Computed values

Task: estimate the r2SCAN+rVV10 result for cubic Fe (110) deposited on tetragonal GeO₂ (110), coincidence cell 2.
Answer: minimum interfacial distance 1.99 Å and dipole-induced potential shift at the interface -1.22 eV

Q: What does r2SCAN+rVV10 give for P42/mnm IrO2(100) on F-43m BeTe(110)?
A: The minimum interfacial distance is 1.47 Å and the dipole-induced potential shift at the interface is 1.71 eV.

Q: What does r2SCAN+rVV10 give for trigonal PtSe₂ (0001) deposited on rhombohedral KLaTe₂ (112̄0)?
A: The minimum interfacial distance is 3.15 Å and the dipole-induced potential shift at the interface is 0.776 eV.

Q: What does r2SCAN+rVV10 give for rock-salt NaH (100) deposited on rhombohedral LiNbO₃ (112̄0)?
A: The minimum interfacial distance is 1.89 Å.